Computed values

compound	space group	system	functional	electron band mass [m₀]
ordered Mg0.8Cd0.2S	I-4m2	-	r²SCAN	0.29
ordered Ba0.5Sr0.5O2	Pmmn	2/2 superlattice	r²SCAN+D3(BJ)-ATM	0.71